Calculated properties

| Formula | Symmetry | System | Theory | Remark | Result |
|---|---|---|---|---|---|
| MgZnGe4O10 | Amm2 | - | GGA-PBE | doubtful | hole effective mass mh* harmonically averaged over directions 1.741 m_0 |
| orthorhombic As1 Ge1 Se1 | No. 52 | two-dimensional structure, 2L | r2SCAN+D3(BJ) | - | hole effective mass mh* harmonically averaged over directions 1.243 m_0 |
| monoclinic ordered In₀.₅Ga₀.₅AlO₃ | No. 8 | - | SCAN | - | hole effective mass mh* harmonically averaged over directions 4.945 m_0 |
| monoclinic ordered W₀.₅Mo₀.₅SSe | No. 6 | - | DFT-LDA | - | hole effective mass mh* harmonically averaged over directions 0.818 m_0 |
| monoclinic Nb4 O15 Ta2 | No. 8 | - | GGA-PBEsol | - | hole effective mass mh* harmonically averaged over directions 2.019 m_0; ΔE_mix vs. Cm Ta₂O₅ and Cm Nb₂O₅ -3.791 meV atom⁻¹ |
| rhombohedral C8 Fe6 Os1 Ru1 | No. 146 | - | vdW-DF-cx | doubtful: the gap is so narrow that the bands may be inverted | hole effective mass mh* harmonically averaged over directions 1.621 m_0 |
| monoclinic Cs4 I12 Pb3 Sn1 | No. 6 | - | GGA-PBE | doubtful | hole effective mass mh* harmonically averaged over directions 2.198 m_0 |
| tetragonal Cd1 Pb1 S1 Se1 | No. 119 | - | r²SCAN | - | hole effective mass mh* harmonically averaged over directions 0.284 m_0 |
| rhombohedral Bi1 Sb1 Se2 Te1 | No. 160 | - | PBE+D3 | - | hole effective mass mh* harmonically averaged over directions 0.125 m_0 |
| tetragonal As1 O5 Ta1 | No. 129 | - | GGA-PBE | doubtful | hole effective mass mh* harmonically averaged over directions 2.931 m_0 |
| rhombohedral Bi1 Hf2 Li1 O6 | No. 146 | - | LAK | - | hole effective mass mh* harmonically averaged over directions 2.352 m_0 |
| trigonal ordered CdS₀.₅Te₀.₁₂₅Se₀.₃₇₅ | No. 156 | - | GGA-PBE | - | hole effective mass mh* harmonically averaged over directions 0.215 m_0; ΔE_mix vs. P3m1 Cd₂SSe and P3m1 Cd₂STe 1.514 meV atom⁻¹ |
| rhombohedral C2 Si1 Ti1 | No. 160 | - | GGA-PBE | - | hole effective mass mh* harmonically averaged over directions 1.422 m_0; Hill-averaged shear modulus GH 68.45 GPa; E_VRH 182.3 GPa; elastic tensor component C11 337.0 GPa; elastic tensor component C12 104.7 GPa |
| CdI2-type hafnium diselenide | - | two-dimensional structure, 2L | rev-vdW-DF2 | - | hole effective mass mh* harmonically averaged over directions 0.176 m_0 |
| monoclinic Ge1 Hf1 O8 Si2 | No. 4 | - | r²SCAN | doubtful | hole effective mass mh* harmonically averaged over directions 5.402 m_0 |
| monoclinic ordered Cd₀.₂Mg₀.₃Zn₀.₅Te | No. 6 | - | GGA-PBEsol | - | hole effective mass mh* harmonically averaged over directions 0.278 m_0; ΔE_mix vs. Cm CdZn₄Te₅ and Cm CdMg₄Te₅ 9.606 meV atom⁻¹ |